MgRh2ZnGa2 (space group P-3m1) by PBEsol (remark: without LO-TO splitting) -> maximum zone-center phonon frequency (no LO-TO splitting) 321 cm^-1
InAlGa2TeSe3 (space group Cm) by LDA -> mean atomic volume 26.5 Å³ per atom